Calculated properties

With DFT-r2SCAN, we obtain for selenium replacing oxygen (Se<sub>O</sub>) in monoclinic hafnia (P2<sub>1</sub>/c, no. 14) (Wyckoff position 4e, coordinated by 3 Hf and 1 O at an average distance of 2.19 Å) a Bader charge on Se for defect charge state q = +6 of 1.95 e, a Bader charge on Se for defect charge state q = +4 of 0.89 e, a Bader charge on Se for defect charge state q = +2 of -0.11 e, a Bader charge on Se for defect charge state q = 0 of -1.06 e and a Bader charge on Se for defect charge state q = -2 of -1.19 e. With DFT-r2SCAN, we obtain for selenium replacing oxygen (Se<sub>O</sub>) in B-tantala (8f Wyckoff site, 2 Ta neighbours, mean distance 1.92 Å) a Bader charge on Se for defect charge state q = +6 of 2.14 e, a Bader charge on Se for defect charge state q = +4 of 1.20 e, a Bader charge on Se for defect charge state q = +2 of 0.09 e and a Bader charge on Se for defect charge state q = 0 of -0.76 e. Calculations on Se on Ge's site in zinc-blende GeSi (F-43m) with DFT-r2SCAN yield a Bader charge on Se for defect charge state q = +2 of -0.94 e, a Bader charge on Se for defect charge state q = +1 of -0.84 e and a Bader charge on Se for defect charge state q = 0 of -0.78 e. Calculations on Se on O's site in β-Ga2O3 (C2/m) (on the 4i site with 3 Ga neighbours at a mean 1.91 Å) with DFT-r2SCAN (remark: this charge state isn't settled) yield a Bader charge on Se for defect charge state q = +6 of 2.07 e, a Bader charge on Se for defect charge state q = +4 of 1.01 e, a Bader charge on Se for defect charge state q = +2 of -0.01 e and a Bader charge on Se for defect charge state q = 0 of -0.87 e. Calculations on selenium replacing germanium (Se<sub>Ge</sub>) in ordered Ge<sub>0.25</sub>Si<sub>0.75</sub> (P-4m2, no. 115) (atomically ordered alloy) with DFT-r2SCAN (remark: may be far off, from a poor partition) yield a Bader charge on Se for defect charge state q = +2 of -1.00 e, a Bader charge on Se for defect charge state q = +1 of -0.87 e and a Bader charge on Se for defect charge state q = 0 of -0.79 e.